{"compound": "Cu7In6", "space_group": "R-3m", "method": "PBEsol", "lowest optical phonon frequency at Γ (imaginary shown as negative) [cm⁻¹]": 21.84}
{"compound": "Mo3Ta5", "space_group": "P4/mmm", "system": "(110) surface, 9.1 Å film", "method": "PBEsol", "workfunction [eV]": 4.71}
{"compound": "La2LuO6Sc", "space_group": "P-6m2", "system": "(11-20) surface, 5.6 Å film", "method": "HSE06", "mean NN distance [Å]": 2.116, "geometric slab thickness excluding atomic radii [Å]": 3.794, "shortest interatomic distance d_min [Å]": 1.962}
{"compound": "SnV2", "space_group": "I4/mmm", "system": "(100) surface, 6.5 Å film", "method": "LDA", "remark": "doubtful", "density of states N(E) averaged over approximately EF ± 0.2 eV [states/eV per atom]": 1.180}
{"compound": "C8Nb2Si3W3", "space_group": "P3m1", "system": "Ga on the Si site (site 1 of 3), 16.7% Ga", "method": "r²SCAN", "remark": "doubtful", "mean dopant-site bond length (CN = 4) [Å]": 2.007}
{"compound": "Br2F3Tl5", "space_group": "C2/m", "system": "O on the F site (4-fold site), 1 in 9", "method": "LDA", "remark": "doubtful: it includes the strain energy of another functional's geometry", "ΔE_sub [eV]": 2.76}
{"compound": "ordered Ba0.5Sr0.25Ca0.25Te", "space_group": "P2/m", "method": "r²SCAN", "lattice parameter along the a axis [Å]": 8.330, "unit cell dimension b [Å]": 4.809, "unit cell dimension c [Å]": 8.345}
{"compound": "MoReS2Se2", "space_group": "Pm", "system": "atomically thin sheet, 1 layer", "method": "rev-vdW-DF2", "workfunction [eV]": 4.60}
{"compound": "Al4PtRu3", "space_group": "R-3m", "system": "(11-20) surface, 10.5 Å film", "method": "rVV10", "remark": "doubtful: it includes the strain energy of another functional's geometry", "surface energy [J/m2]": 2.30}
{"compound": "ZrNi2Si", "space_group": "P63/mmc", "system": "(10-10) surface, 6.8 Å film", "method": "MACE-MPA-0 (machine-learned potential)", "surface energy [J/m2]": 2.40}
{"compound": "Mg3Nb6O11", "space_group": "P-3m1", "system": "Be substituting for Mg (4-fold site), 1 in 9", "method": "DD-r²SCANH", "computed max. energy gap near EF [eV]": 1.479, "computed HOMO-LUMO energy gap ΔEHL [eV]": 1.479}
{"compound": "Y2TeSe", "space_group": "P4mm", "system": "(110) surface, 8.7 Å film", "method": "vdW-DF3-opt1", "workfunction [eV]": 3.05}
{"compound": "MgS3Te3Zn5", "space_group": "P3m1", "system": "neutral Te vacancy (site 3 of 3), 36-atom cell, from the pure elements", "method": "MACE-MPA-0 (machine-learned potential)", "energy of formation [eV]": 2.29}
{"compound": "Ag5Al4Co4Cu", "space_group": "P-1", "method": "r²SCAN", "computed VBM–CBM gap [eV]": 0.00}
{"compound": "gamma′-trinickel aluminide", "space_group": "Pm-3m", "system": "Nb on the Ni site, 1 in 24", "method": "r²SCAN", "remark": "doubtful", "net spin magnetization integrated over the cell [μB]": 2.887}
{"compound": "Al4Mo", "space_group": "Cm", "system": "Ge on the Al site (site 1 of 7), 1 in 24", "method": "PBEsol", "ΔE_sub [eV]": 0.10}
{"compound": "ordered Ga0.6Al0.4As", "space_group": "Cm", "system": "Zn on the Ga site (site 2 of 2), 1 in 9", "method": "r²SCAN", "computed max. energy gap near EF [eV]": 1.461, "computed HOMO-LUMO energy gap ΔEHL [eV]": 0.000, "observed": "Ga0.6Al0.4As (alloy, F-43m): band gap = 1.92 eV (film, 296 K, band-edge photoluminescence peak energy, composition by AES)"}
{"compound": "LaAu2Zn2", "space_group": "I4/mmm", "method": "BEEF-vdW", "density of states N(E) averaged over approximately EF ± 0.2 eV [states/eV per atom]": 0.611}
{"compound": "Si4TaW", "space_group": "C2/m", "system": "neutral Si vacancy (next to 5 Si, 2 Ta and 3 W), 36-atom cell, from the pure elements", "method": "r²SCAN", "energy of formation [eV]": 2.89}
{"compound": "ordered In0.25Ga0.5Al0.25Sb", "space_group": "Amm2", "system": "neutral Sb vacancy (next to 1 Al, 2 Ga and 1 In), 32-atom cell, from the pure elements", "method": "HSE06", "remark": "doubtful: it includes the strain energy of another functional's geometry", "energy of formation [eV]": 2.93}
{"compound": "Co2Sc3Zn", "space_group": "P4/mmm", "system": "(110) surface, 8.7 Å film", "method": "r²SCAN", "workfunction [eV]": 3.75}
{"compound": "antifluorite CoLi6O4", "system": "As on the O site, 1 in 16", "method": "r²SCAN+rVV10", "net spin magnetization integrated over the cell [μB]": 13, "largest local spin magnetic moment μ_spin [μB]": 2.583}
{"compound": "BrI2KSr", "space_group": "Cmcm", "system": "neutral K-on-Sr antisite defect, 30-atom cell", "method": "PBEsol", "net spin magnetization integrated over the cell [μB]": 1, "largest local spin magnetic moment μ_spin [μB]": 0.168}
{"compound": "AuBr2Se6", "space_group": "P-1", "system": "Te on the Br site, 1 in 6", "method": "HSE06+D3(BJ)", "remark": "doubtful: it includes the strain energy of another functional's geometry", "ΔE_sub [eV]": 0.69}
{"compound": "InS2Sc", "system": "slab model of the (11-20) surface, about 7 Å thick (on the ordered crystal's own axes)", "method": "HSEsol", "E_vac − E_VBM [eV]": 5.28}
{"compound": "ordered Si0.5Sn0.5", "space_group": "P4_322", "method": "HSE06", "computed VBM–CBM gap [eV]": 0.57}
{"compound": "Au5Ag6Zn", "space_group": "Immm", "system": "(001) surface, 12.0 Å film", "method": "PBEsol", "surface energy [J/m2]": 1.12}
{"compound": "Ca6SeTe5", "space_group": "C2/m", "system": "Bi on the Te site (site 1 of 3), 1 in 20", "method": "PBEsol", "computed max. energy gap near EF [eV]": 0.960, "computed HOMO-LUMO energy gap ΔEHL [eV]": 0.000}
{"compound": "InLa7", "space_group": "Fm-3m", "system": "neutral In vacancy, 32-atom cell, La-rich", "method": "MACE-MPA-0 (machine-learned potential)", "energy of formation [eV]": 1.27}
{"compound": "Ti2Ni2Ga", "space_group": "P4/mbm", "system": "(100) surface, 10.0 Å film", "method": "r²SCAN", "density of states N(E) averaged over approximately EF ± 0.2 eV [states/eV per atom]": 0.954}
{"compound": "Cd5Te6Zn", "space_group": "R3", "system": "Cl on the Te site (site 3 of 4), 1 in 12", "method": "MACE-MPA-0+D3(BJ) (machine-learned potential)", "ΔE_sub [eV]": -0.54}
{"compound": "Ru2Rh", "space_group": "P-3m1", "system": "(10-10) surface, 9.3 Å film", "method": "LDA", "density of states N(E) averaged over approximately EF ± 0.2 eV [states/eV per atom]": 1.428}